Simulation summary

With HSE06 on r²SCAN geometries, we obtain for an O atom (bonded to 4 In; 2.77 Å from the defect) at interstitial H (charge -1; as H on metal; nearest metals Zn at 1.6 Å, In at 2.2 Å, Zn at 2.4 Å, In at 3.1 Å and Zn at 3.1 Å) in amorphous In-Zn oxide (In:Zn = 1:2) (remark: such values missed their lab check; a learned potential made the glass; usually not the lowest form at this charge) a ¹⁷O C_Q of -2.82 MHz.
With DFT-HSE06, we obtain for Ir on the Zr site in baddeleyite (ZrO2) (charge 0, spin 1/2, about C1 symmetry, nucleus: Zr with 7 O at 2.06 to 2.32 Å, 3.36 Å from the atom with the most spin) an integrated spin magnetization in the atom's Voronoi volume of 0.001 electrons and a Ns↑ − Ns↓ in the atom's PAW sphere of 0.001 electrons.